Calculated properties

DD-RSH-CAM with spin-orbit coupling predicts that RbHf2Sb3O12 (space group R-3c) has a calculated DD-RSH-CAM minimum direct gap minus fundamental gap of 0.00 eV.

DD-RSH-CAM with spin-orbit coupling predicts that Mg2Sn2As3P (space group No. 5) has a calculated DD-RSH-CAM minimum direct gap minus fundamental gap of 0.00 eV.

DD-RSH-CAM with spin-orbit coupling gives CsLuCdTe3 (space group Cmcm) a calculated DD-RSH-CAM minimum direct gap minus fundamental gap of 0.10 eV.

DD-RSH-CAM with spin-orbit coupling gives SrCd2As2 (space group No. 164) a calculated DD-RSH-CAM minimum direct gap minus fundamental gap of 0.00 eV.